bare monoclinic HfO2(001), reacted acetylacetone (enol) (split into C5H7O2 (on Hf) and H (on O)), coverage 0.95 per nm² by r2SCAN on r2SCAN+rVV10 geometries (remark: the surface is metastable, as it has a lower form; other products may be lower) => ΔE_vac relative to the adsorbate-free surface -1.32 eV
α-cristobalite SiO2(101) slab with 4.9 Si-H terminations per nm² of surface, reaction Si-H* + Ru(tmm)(CO)3 → Si-Ru(CO)3(tmm·H)* (Ru(tmm)(CO)3 = tricarbonyl(trimethylenemethane)ruthenium), 10 Pa gas pressure, 1.63 nm² cell by transition-state theory on HSE06-D3(BJ)//r2SCAN+rVV10 (remark: r2SCAN+rVV10 missed its lab check on sticking probabilities; with estimated vibrations) => log10(k/s⁻¹) from the adsorbed state at 250 °C -10.3
amorphous InGaZnO4 (cooled at 270 K/ps), O atom (bonded to 2 In, 1 Ga and 1 Zn; 2.81 Å from the defect) at an O vacancy (charge +2; the missing O was bonded to 1 In, 1 Ga and 1 Zn; nearest metals Zn at 2.0 Å, In at 2.3 Å, Ga at 2.5 Å, Zn at 3.1 Å and In at 3.3 Å) by r²SCAN (remark: not checked against measurements; a learned potential made the glass; without the cell's charged background, about 0.2 eV higher per unit of positive charge; with the core hole its sign may differ) => initial-state O 1s core-level binding energy shift relative to the O average in the defect-free film 0.55 eV, O 1s binding energy shift in the initial-state approximation, relative to the same atom without the defect 0.29 eV
Cu [Fm-3m], (5 5 -1) surface, unreconstructed, vicinal to (110) by LDA on rescaled PBEsol geometries (remark: not checked against measurements) => γ_surf 2.06 J/m²
ZnO (zinc oxide), vacancy–In defect pair (V(Zn)–In(Zn)), charge 0, spin 1/2, about C1 symmetry, nucleus: In with 4 O at 1.98 to 2.16 Å, part of the defect, 4.56 Å from the atom with the most spin by r2SCAN on HSE06 geometries (remark: the isotropic part lacks core polarization) => A_iso(¹¹⁵In) -6.31 MHz, anisotropic ¹¹⁵In hyperfine interaction constant b (A∥ = a + 2b) 0.02 MHz
cyclo-[C(C(C)(CH2))CCHC(CH2)CHCH] on Ru(10-15) by rev-vdW-DF2 (remark: this method missed its lab check) => formation energy referenced to gas-phase CH4 and H2 7.64 eV